| crystal | case | method | remark | average reaction energy from zero to this coverage [eV] |
|---|---|---|---|---|
| Ge(111), with one Cl on each top Ge atom, after adsorbing 9.6 Cl per nm² | reaction HCl(g) → Cl(surface) + 1/2 H2(g), 1.25 nm² cell | HSE06//r2SCAN+rVV10 | r2SCAN+rVV10 missed its lab check on metals; a rebuilt layer, which a real surface needn't reach | -0.05 |